Calculations on 119Sn Mössbauer spectroscopy of Au5Sn4Sb [R-3m] with r2SCAN meta-GGA yield a mean isomer shift against CaSnO3 or SnO2 of 2.40 mm/s. Calculations on 119Sn Mössbauer spectroscopy of Ba2Mg3Sn4 [C2/m] with r2SCAN meta-GGA yield a mean isomer shift against CaSnO3 or SnO2 of 1.98 mm/s. With r2SCAN meta-GGA, we obtain for 119Sn Mössbauer spectroscopy of Li4Cr2Sn3V3O16 [P1] a mean isomer shift against CaSnO3 or SnO2 of 0.31 mm/s. Calculations on 119Sn Mössbauer spectroscopy of Cu2NiSnSe4 [P1] with r2SCAN meta-GGA yield a mean isomer shift against CaSnO3 or SnO2 of 1.98 mm/s. Calculations on 119Sn Mössbauer spectroscopy of AgSn3Se4 [I4/mmm] with r²SCAN+rVV10 yield a mean isomer shift against CaSnO3 or SnO2 of 3.34 mm/s. With r2SCAN meta-GGA, we obtain for 119Sn Mössbauer spectroscopy of AgAuSn4 [P2/m] a mean isomer shift against CaSnO3 or SnO2 of 2.62 mm/s. Calculations on 119Sn Mössbauer spectroscopy of Pd4PtSn10 [R-3m] with r2SCAN meta-GGA yield a mean isomer shift against CaSnO3 or SnO2 of 2.17 mm/s. With r²SCAN+rVV10, we obtain for the 119Sn Mössbauer spectrum of BaSn3Sb2 [C2/m] a mean isomer shift against CaSnO3 or SnO2 of 2.64 mm/s.